Calculated properties

gaseous SiH3(NCO), name: (isocyanato)silane / binary-encounter-Bethe (BEB) theory on Hartree-Fock orbitals with an ωB97M-V threshold (remark: not checked against measurements) / electron-impact ionization rate coefficient (Maxwellian electrons, kT = 2 eV): 1.1e-16 m³/s / electron-impact ionization rate coefficient (Maxwellian electrons, kT = 3 eV): 1.1e-15 m³/s / electron-impact ionization rate coefficient (Maxwellian electrons, kT = 5 eV): 8.4e-15 m³/s / electron-impact ionization rate coefficient (Maxwellian electrons, kT = 10 eV): 4.9e-14 m³/s
gaseous TeF, name: tellurium monofluoride / binary-encounter-Bethe (BEB) theory on Hartree-Fock orbitals with an ωB97M-V threshold (remark: not checked against measurements) / electron-impact ionization rate coefficient (Maxwellian electrons, kT = 2 eV): 3.2e-16 m³/s / electron-impact ionization rate coefficient (Maxwellian electrons, kT = 3 eV): 2.1e-15 m³/s / electron-impact ionization rate coefficient (Maxwellian electrons, kT = 5 eV): 1.1e-14 m³/s / electron-impact ionization rate coefficient (Maxwellian electrons, kT = 10 eV): 4.6e-14 m³/s
gaseous SnHMe3, name: hydridotrimethyltin / binary-encounter-Bethe (BEB) theory on Hartree-Fock orbitals with an ωB97M-V threshold (remark: not checked against measurements) / electron-impact ionization rate coefficient (Maxwellian electrons, kT = 2 eV): 3.9e-16 m³/s / electron-impact ionization rate coefficient (Maxwellian electrons, kT = 3 eV): 3.1e-15 m³/s / electron-impact ionization rate coefficient (Maxwellian electrons, kT = 5 eV): 2e-14 m³/s / electron-impact ionization rate coefficient (Maxwellian electrons, kT = 10 eV): 1e-13 m³/s
gaseous SiH(CF3), name: hydrido(trifluoromethyl)silicon / binary-encounter-Bethe (BEB) theory on Hartree-Fock orbitals with an ωB97M-V threshold (remark: not checked against measurements) / electron-impact ionization rate coefficient (Maxwellian electrons, kT = 2 eV): 1.6e-16 m³/s / electron-impact ionization rate coefficient (Maxwellian electrons, kT = 3 eV): 1.3e-15 m³/s / electron-impact ionization rate coefficient (Maxwellian electrons, kT = 5 eV): 8e-15 m³/s / electron-impact ionization rate coefficient (Maxwellian electrons, kT = 10 eV): 4.4e-14 m³/s
gaseous CI4, name: tetraiodomethane / binary-encounter-Bethe (BEB) theory on Hartree-Fock orbitals with an ωB97M-V threshold (remark: not checked against measurements) / electron-impact ionization rate coefficient (Maxwellian electrons, kT = 2 eV): 1.4e-15 m³/s / electron-impact ionization rate coefficient (Maxwellian electrons, kT = 3 eV): 9.4e-15 m³/s / electron-impact ionization rate coefficient (Maxwellian electrons, kT = 5 eV): 5e-14 m³/s / electron-impact ionization rate coefficient (Maxwellian electrons, kT = 10 eV): 2.1e-13 m³/s
gaseous IrH2, name: iridium dihydride / binary-encounter-Bethe (BEB) theory on Hartree-Fock orbitals with an ωB97M-V threshold (remark: not checked against measurements; Hartree-Fock's electronic state may differ from DFT's) / electron-impact ionization rate coefficient (Maxwellian electrons, kT = 2 eV): 3.7e-16 m³/s / electron-impact ionization rate coefficient (Maxwellian electrons, kT = 3 eV): 2.6e-15 m³/s / electron-impact ionization rate coefficient (Maxwellian electrons, kT = 5 eV): 1.5e-14 m³/s / electron-impact ionization rate coefficient (Maxwellian electrons, kT = 10 eV): 6.6e-14 m³/s
gaseous HfCl(NMe2)3, name: chlorotris(dimethylamido)hafnium / binary-encounter-Bethe (BEB) theory on Hartree-Fock orbitals with an ωB97M-V threshold (remark: not checked against measurements; Hartree-Fock's electronic state may differ from DFT's) / electron-impact ionization rate coefficient (Maxwellian electrons, kT = 2 eV): 1.3e-15 m³/s / electron-impact ionization rate coefficient (Maxwellian electrons, kT = 3 eV): 7.9e-15 m³/s / electron-impact ionization rate coefficient (Maxwellian electrons, kT = 5 eV): 4.4e-14 m³/s / electron-impact ionization rate coefficient (Maxwellian electrons, kT = 10 eV): 2.2e-13 m³/s
gaseous SiCl2(NEt2), name: dichloro(diethylamido)silicon / binary-encounter-Bethe (BEB) theory on Hartree-Fock orbitals with an ωB97M-V threshold (remark: not checked against measurements) / electron-impact ionization rate coefficient (Maxwellian electrons, kT = 2 eV): 5.5e-16 m³/s / electron-impact ionization rate coefficient (Maxwellian electrons, kT = 3 eV): 4e-15 m³/s / electron-impact ionization rate coefficient (Maxwellian electrons, kT = 5 eV): 2.6e-14 m³/s / electron-impact ionization rate coefficient (Maxwellian electrons, kT = 10 eV): 1.4e-13 m³/s
gaseous ZrF(OH)3, name: fluorotrihydroxozirconium / binary-encounter-Bethe (BEB) theory on Hartree-Fock orbitals with an ωB97M-V threshold (remark: not checked against measurements; Hartree-Fock's electronic state may differ from DFT's) / electron-impact ionization rate coefficient (Maxwellian electrons, kT = 2 eV): 6.8e-17 m³/s / electron-impact ionization rate coefficient (Maxwellian electrons, kT = 3 eV): 8.3e-16 m³/s / electron-impact ionization rate coefficient (Maxwellian electrons, kT = 5 eV): 7.4e-15 m³/s / electron-impact ionization rate coefficient (Maxwellian electrons, kT = 10 eV): 4.9e-14 m³/s
gaseous BH3(CO), name: carbonyltrihydridoboron / binary-encounter-Bethe (BEB) theory on Hartree-Fock orbitals with an ωB97M-V threshold (remark: not checked against measurements) / electron-impact ionization rate coefficient (Maxwellian electrons, kT = 2 eV): 6.9e-17 m³/s / electron-impact ionization rate coefficient (Maxwellian electrons, kT = 3 eV): 7.5e-16 m³/s / electron-impact ionization rate coefficient (Maxwellian electrons, kT = 5 eV): 5.9e-15 m³/s / electron-impact ionization rate coefficient (Maxwellian electrons, kT = 10 eV): 3.5e-14 m³/s
gaseous Si(OMe)4, name: tetramethoxysilane / binary-encounter-Bethe (BEB) theory on Hartree-Fock orbitals with an ωB97M-V threshold (remark: not checked against measurements) / electron-impact ionization rate coefficient (Maxwellian electrons, kT = 2 eV): 2.2e-16 m³/s / electron-impact ionization rate coefficient (Maxwellian electrons, kT = 3 eV): 2.2e-15 m³/s / electron-impact ionization rate coefficient (Maxwellian electrons, kT = 5 eV): 1.7e-14 m³/s / electron-impact ionization rate coefficient (Maxwellian electrons, kT = 10 eV): 1.1e-13 m³/s
gaseous WOCl4(NCMe), name: (acetonitrile)tetrachlorooxotungsten / binary-encounter-Bethe (BEB) theory on Hartree-Fock orbitals with an ωB97M-V threshold (remark: not checked against measurements; Hartree-Fock's electronic state may differ from DFT's) / electron-impact ionization rate coefficient (Maxwellian electrons, kT = 2 eV): 3.1e-16 m³/s / electron-impact ionization rate coefficient (Maxwellian electrons, kT = 3 eV): 3.2e-15 m³/s / electron-impact ionization rate coefficient (Maxwellian electrons, kT = 5 eV): 2.5e-14 m³/s / electron-impact ionization rate coefficient (Maxwellian electrons, kT = 10 eV): 1.4e-13 m³/s
gaseous MoCl(OMe), name: chloro(methoxo)molybdenum / binary-encounter-Bethe (BEB) theory on Hartree-Fock orbitals with an ωB97M-V threshold (remark: not checked against measurements; Hartree-Fock's electronic state may differ from DFT's) / electron-impact ionization rate coefficient (Maxwellian electrons, kT = 2 eV): 4.1e-16 m³/s / electron-impact ionization rate coefficient (Maxwellian electrons, kT = 3 eV): 2.9e-15 m³/s / electron-impact ionization rate coefficient (Maxwellian electrons, kT = 5 eV): 1.8e-14 m³/s / electron-impact ionization rate coefficient (Maxwellian electrons, kT = 10 eV): 8.7e-14 m³/s
gaseous TaCl3(OH), name: trichloro(hydroxo)tantalum / binary-encounter-Bethe (BEB) theory on Hartree-Fock orbitals with an ωB97M-V threshold (remark: not checked against measurements; Hartree-Fock's electronic state may differ from DFT's) / electron-impact ionization rate coefficient (Maxwellian electrons, kT = 2 eV): 3.8e-16 m³/s / electron-impact ionization rate coefficient (Maxwellian electrons, kT = 3 eV): 2.8e-15 m³/s / electron-impact ionization rate coefficient (Maxwellian electrons, kT = 5 eV): 1.8e-14 m³/s / electron-impact ionization rate coefficient (Maxwellian electrons, kT = 10 eV): 9.9e-14 m³/s
gaseous ZrCl2(OMe)2, name: dichlorodimethoxozirconium / binary-encounter-Bethe (BEB) theory on Hartree-Fock orbitals with an ωB97M-V threshold (remark: not checked against measurements; Hartree-Fock's electronic state may differ from DFT's) / electron-impact ionization rate coefficient (Maxwellian electrons, kT = 2 eV): 2.8e-16 m³/s / electron-impact ionization rate coefficient (Maxwellian electrons, kT = 3 eV): 2.7e-15 m³/s / electron-impact ionization rate coefficient (Maxwellian electrons, kT = 5 eV): 2e-14 m³/s / electron-impact ionization rate coefficient (Maxwellian electrons, kT = 10 eV): 1.2e-13 m³/s
gaseous CoF, name: cobalt monofluoride / binary-encounter-Bethe (BEB) theory on Hartree-Fock orbitals with an ωB97M-V threshold (remark: not checked against measurements; Hartree-Fock's electronic state may differ from DFT's; a ground state's spin is unsure; spin-contaminated) / electron-impact ionization rate coefficient (Maxwellian electrons, kT = 2 eV): 2.1e-16 m³/s / electron-impact ionization rate coefficient (Maxwellian electrons, kT = 3 eV): 1.2e-15 m³/s / electron-impact ionization rate coefficient (Maxwellian electrons, kT = 5 eV): 6.4e-15 m³/s / electron-impact ionization rate coefficient (Maxwellian electrons, kT = 10 eV): 2.9e-14 m³/s